Calculated properties

## beta-silicon nitride in P6_3/m, Ge(Si)-C(N) associate, charge +1, on the N site with 3 Si at 1.73 Å, atom: N with 2 Si at 1.72 to 1.73 Å and 1 Ge at 1.82 Å, 1.8 Å from the defect
r2SCAN meta-GGA results
ground-state q_Bader(N): -2.08 e
N Bader charge variation ΔQ with respect to the perfect lattice: 0.25 e

## surface of dried amorphous SiO2, with exposed Si atoms under strain and 1.4 free OH per square nanometre, N atom (bonded to C and N) of intact adsorbed 1,2,4-triazole, coverage 0.69 per nm²
r²SCAN on r²SCAN+rVV10 geometries results
remark: one small patch, and a learned potential made the glass; the surface is metastable, as it has a lower form
ground-state partial charge on N from Bader analysis: -0.69 e

## wurtzite GaN in P63mc, O on N's site next to P on N's site, charge +1
r2SCAN meta-GGA results
Q_N (Bader, single atom at r = 3.9 Å from the defect centre): -1.62 e
avg. Bader charge (2 N sites, 4.2 Å from defect center): -1.61 e
avg. Bader charge (2 N sites, 4.5 Å from defect center): -1.61 e

## hydroxylated monoclinic ZrO2(-111), with 4.5 bridging OH per nm², N atom (in C6H18N3O3Zr; bonded to 2 C and Zr) of the adsorbed product of the step O-Zr(NMe2)3* + O3 → O-Zr(NMe2)2(NMeCH2-OOOH)* (earlier: Zr(NMe2)4 binds at O-H and loses NMe2 as HNMe2), coverage 0.75 per nm²
r²SCAN on r²SCAN+rVV10 geometries results
remark: the product may have lower forms
ground-state partial charge on N from Bader analysis: -1.29 e
Bader charge of N with the core hole (hole charge included): -1.21 e
Bader electrons gained by the adsorbate upon core-hole creation (overestimates the charge transfer): 0.22

## AlN (aluminum nitride), Si(Al)-B(Al) associate, charge +1, atom: N with 1 Si at 1.72 Å and 2 Al at 1.88 to 1.89 Å, 1.7 Å from the defect
r2SCAN meta-GGA results
ground-state q_Bader(N): -2.27 e
N Bader charge variation ΔQ with respect to the perfect lattice: 0.13 e

## H-covered Ru(0001) (θ = 1 ML, fcc sites), N atom (bonded to 2 H and N) of intact adsorbed N2H4, coverage 0.99 per nm²
r²SCAN on r²SCAN+rVV10 geometries results
ground-state partial charge on N from Bader analysis: -0.75 e
Bader charge of N with the core hole (hole charge included): -0.94 e
Bader electrons gained by the adsorbate upon core-hole creation (overestimates the charge transfer): 0.44

## bare CoSi2(111), ending in a Si-Co-Si trilayer, N atom (bonded to 2 C and Si, and to Si of the surface) of intact adsorbed SiMe3(NMe2), coverage 0.91 per nm²
r²SCAN on r²SCAN+rVV10 geometries results
ground-state partial charge on N from Bader analysis: -1.55 e
Bader charge of N with the core hole (hole charge included): -1.35 e
Bader electrons gained by the adsorbate upon core-hole creation (overestimates the charge transfer): 0.34

## fully NH-covered TiN(111), with NH on the N sites that continue the bulk lattice, surface N atom (bonded to H and 3 Ti; level with the surface's top heavy atom; one of 12 alike)
r²SCAN on r²SCAN+rVV10 geometries results
remark: an idealized termination
ground-state partial charge on N from Bader analysis: -1.48 e
Bader charge of N with the core hole (hole charge included): -1.33 e

## Si(100)-(2×1) with one OH and one H coadsorbed on each dimer in a non-alternating arrangement along the row, N atom (in C5H9N2, which has no bond to the surface; bonded to 3 C; one of 2 alike) of reacted 1,3-dimethylimidazol-2-ylidene (turned into C5H9N2 (with H from the slab, with no bond to the surface)), coverage 0.85 per nm²
r²SCAN on r²SCAN+rVV10 geometries results
remark: other products may be lower; less sure, as electrons probably drifted into a level that the hole pulls down
Bader charge of N with the core hole (hole charge included): -1.21 e
Bader electrons gained by the adsorbate upon core-hole creation (overestimates the charge transfer): 0.15

## 4H-SiC(0001), with one OH on each top Si atom, N atom (in C8H26N4Zr; bonded to 2 C and Zr; one of 2 alike) of reacted Zr(NMe2)4 (turned into C8H26N4Zr (with H2 from the slab, on O)), coverage 1.02 per nm²
r²SCAN on r²SCAN+rVV10 geometries results
remark: an idealized termination; other products may be lower
ground-state partial charge on N from Bader analysis: -1.27 e
Bader charge of N with the core hole (hole charge included): -1.20 e
Bader electrons gained by the adsorbate upon core-hole creation (overestimates the charge transfer): 0.16
range of initial-state N 1s core-level shifts among like atoms (max − min): 0.13 eV

## a-Al2O3 with OH coverage of 7.2 nm⁻², N atom (bonded to 2 C and Si) of intact adsorbed SiH2(NMe2)2, coverage 0.90 per nm²
r²SCAN on r²SCAN+rVV10 geometries results
remark: one small patch, and a learned potential made the glass; the surface is metastable, as it has a lower form
ground-state partial charge on N from Bader analysis: -1.56 e
Bader charge of N with the core hole (hole charge included): -1.35 e
Bader electrons gained by the adsorbate upon core-hole creation (overestimates the charge transfer): 0.09

## adsorbate-free Ir (111) facet, N atom (bonded to 2 C and Ti, and to Ir of the surface; one of 3 alike) of intact adsorbed Ti(NMe2)4, coverage 0.98 per nm²
r²SCAN on r²SCAN+rVV10 geometries results
ground-state partial charge on N from Bader analysis: -1.15 e
Bader charge of N with the core hole (hole charge included): -1.16 e
Bader electrons gained by the adsorbate upon core-hole creation (overestimates the charge transfer): 0.70
range of initial-state N 1s core-level shifts among like atoms (max − min): 0.05 eV

## bare amorphous InGaZnO4, N atom (bonded to 2 C and Zr, and to Ga of the surface) of intact adsorbed ZrCp(NMe2)3, coverage 0.86 per nm²
r²SCAN on r²SCAN+rVV10 geometries results
remark: one small patch, and a learned potential made the glass; at best metastable, as a reacted form is lower
ground-state partial charge on N from Bader analysis: -1.26 e
Bader charge of N with the core hole (hole charge included): -1.20 e
Bader electrons gained by the adsorbate upon core-hole creation (overestimates the charge transfer): 0.24

## monoclinic HfZrO4 (HZO) in Pc, N(O)-C(O) associate, polar orthorhombic phase, Hf and Zr in alternate (001) planes, charge +3, on the O site with 2 Hf at 2.04 to 2.13 Å and 1 Zr at 2.17 Å and the O site with 2 Hf at 2.13 to 2.25 Å and 2 Zr at 2.13 to 2.26 Å, atom: N with 1 C at 1.31 Å, 2 Hf at 2.22 to 2.45 Å and 2 Zr at 2.27 to 2.64 Å, part of the defect
r2SCAN meta-GGA results
ground-state q_Bader(N): -1.58 e

## TiN(001)/m-HfO2(010)/TiN(001) stack with 7.5 extra O atoms per nm², N atom (bonded to 5 Ti at 1.98 to 2.42 Å; 0.3 Å into the electrode from the electrode's outer plane) in a stack
r2SCAN meta-GGA results
remark: one small model of the interface
Bader partial charge q of nitrogen (ground state): -1.58 e